DFT results

CaIn2O4 (calcium indium oxide) in Cmcm | DFT-PBEsol | elastic Debye temperature: 462.3 K
Hf2Pd2LiAg in Amm2 | DFT-PBEsol | elastic Debye temperature: 276.7 K